Within r2SCAN+rVV10, SiSeS in Cmmm, #65 (at T = 300 K) is found to have a frequency ω at which the normalized cumulative κ_L of 100 nm grains reaches 50% of 92 cm-1 and a frequency ω at which the normalized cumulative κ_L of 100 nm grains reaches 90% of 368 cm-1.
Ba2Hf3O8 in C2/m, #12 (at T = 600 K) was studied in r2SCAN, where its frequency ω at which the normalized cumulative κ_L of 100 nm grains reaches 50% equals 53 cm-1 and its frequency ω at which the normalized cumulative κ_L of 100 nm grains reaches 90% equals 190 cm-1.
Within r2SCAN+U, CrSn(PO4)2 in P21/m, #11 (at T = 300 K) is found to have a frequency ω at which the normalized cumulative κ_L of 100 nm grains reaches 50% of 66 cm-1 and a frequency ω at which the normalized cumulative κ_L of 100 nm grains reaches 90% of 172 cm-1.
Within r2SCAN, Sr2GdCu2RuO8 in P4/mbm (at 300 K) is found to have a frequency ω at which the normalized cumulative κ_L of 100 nm grains reaches 50% of 105 cm-1 and a frequency ω at which the normalized cumulative κ_L of 100 nm grains reaches 90% of 446 cm-1.
Sr2ZnMnO2S2 in P3m1 (at 300 K) was studied in r2SCAN, where its frequency ω at which the normalized cumulative κ_L of 100 nm grains reaches 50% equals 79 cm-1 and its frequency ω at which the normalized cumulative κ_L of 100 nm grains reaches 90% equals 168 cm-1.
Within r2SCAN+rVV10, Sr2ZnSbN in P21/m (at 600 K) is found to have a frequency ω at which the normalized cumulative κ_L of 100 nm grains reaches 50% of 56 cm-1 and a frequency ω at which the normalized cumulative κ_L of 100 nm grains reaches 90% of 110 cm-1.
La3MgAlS7 in P63, #173 (at T = 600 K) was studied in r2SCAN, where its frequency ω at which the normalized cumulative κ_L of 100 nm grains reaches 50% equals 41 cm-1 and its frequency ω at which the normalized cumulative κ_L of 100 nm grains reaches 90% equals 154 cm-1.
Within r2SCAN, YBiO3 in R-3 (at 300 K) is found to have a frequency ω at which the normalized cumulative κ_L of 100 nm grains reaches 50% of 57 cm-1 and a frequency ω at which the normalized cumulative κ_L of 100 nm grains reaches 90% of 281 cm-1.
BaLaCuS3 in Pnma, #62 (at T = 300 K) was studied in r2SCAN+rVV10, where its frequency ω at which the normalized cumulative κ_L of 100 nm grains reaches 50% equals 51 cm-1 and its frequency ω at which the normalized cumulative κ_L of 100 nm grains reaches 90% equals 122 cm-1.
AlCrS3 in Cmc21, #36 (at T = 600 K) was studied in r2SCAN+rVV10, where its frequency ω at which the normalized cumulative κ_L of 100 nm grains reaches 50% equals 94 cm-1 and its frequency ω at which the normalized cumulative κ_L of 100 nm grains reaches 90% equals 181 cm-1.
Within r2SCAN, EuCdB5O10 in P21/c, #14 (at T = 600 K) is found to have a frequency ω at which the normalized cumulative κ_L of 100 nm grains reaches 50% of 60 cm-1 and a frequency ω at which the normalized cumulative κ_L of 100 nm grains reaches 90% of 608 cm-1.
Within r2SCAN, Li2ZnSiO4 in P21/c, #14 (at T = 300 K) is found to have a frequency ω at which the normalized cumulative κ_L of 100 nm grains reaches 50% of 81 cm-1 and a frequency ω at which the normalized cumulative κ_L of 100 nm grains reaches 90% of 189 cm-1.
ZnGa2Se2S2 in C2, #5 (at T = 300 K) was studied in r2SCAN, where its frequency ω at which the normalized cumulative κ_L of 100 nm grains reaches 50% equals 56 cm-1 and its frequency ω at which the normalized cumulative κ_L of 100 nm grains reaches 90% equals 105 cm-1.
Within r2SCAN, Zn2GeSiAs4 in I-4 (at 600 K) is found to have a frequency ω at which the normalized cumulative κ_L of 100 nm grains reaches 50% of 63 cm-1 and a frequency ω at which the normalized cumulative κ_L of 100 nm grains reaches 90% of 144 cm-1.
Within r2SCAN+rVV10, Ba6AsP3 in R3, #146 (at T = 600 K) is found to have a frequency ω at which the normalized cumulative κ_L of 100 nm grains reaches 50% of 31 cm-1 and a frequency ω at which the normalized cumulative κ_L of 100 nm grains reaches 90% of 95 cm-1.
WMoTeSe3 in P-6m2, #187 (at T = 300 K) was studied in r2SCAN+rVV10, where its frequency ω at which the normalized cumulative κ_L of 100 nm grains reaches 50% equals 81 cm-1 and its frequency ω at which the normalized cumulative κ_L of 100 nm grains reaches 90% equals 124 cm-1.